Q: What does transition-state theory on ωB97M-V//PBE0-D3(BJ) give for the gas-phase reaction BMe2(OiPr) → BMe2(OH) + propene (remark: not checked against measurements)?
A: The log10 of the high-pressure rate constant in s⁻¹ (200 °C) is -14.6, the log10 of the high-pressure rate constant in s⁻¹ (300 °C) is -9.6 and the log10 of the high-pressure rate constant in s⁻¹ (400 °C) is -6.1.

Q: What does HISS give for substitutional F at the O site in a-InGaZnO with In:Ga:Zn = 3:2:1 (Fermi level at E_c, μ referenced to ½E[F2] and ½E[O2]) (remark: a learned potential made the glass; not checked against measurements)?
A: The standard deviation over sites of the formation energy (charge +1) is 0.33 eV.

Q: What does ωB97M-V//ωB97X-D3(BJ) give for the gas-phase ion-pair formation e⁻ + Al(SiMe3)Cl → Al(SiMe3)⁺ + Cl⁻ + e⁻ (remark: not checked against measurements)?
A: The thermochemical threshold energy at 0 K is 6.86 eV.

Q: What does r2SCAN+rVV10//rev-vdW-DF2 give for CH3CH2I(ads) on Cu(111) (remark: the same calculation in rev-vdW-DF2 missed its lab check)?
A: The adsorption energy (negative if bound) is -0.88 eV and the formation energy (against CH4(g), HI(g) and H2(g)) is 0.51 eV.